We ran PBE+D3(BJ) on Hf1 S1 Te1 (R3m, rhombohedral) and found that its mass density is 7.385 g/cm^3, its ⟨d_NN⟩ is 2.660 angstrom, its cell parameter a is 3.661 angstrom, its c is 19.65 angstrom and its ⟨d_NN⟩ (Hf site, 6-fold coordination) is 2.723 angstrom. When ordered Hg0.5Mg0.5S0.75Se0.25 (P3m1, trigonal) is calculated with PET-OMat-S (machine-learned potential), the formation energy from the elements is -0.74 eV/atom.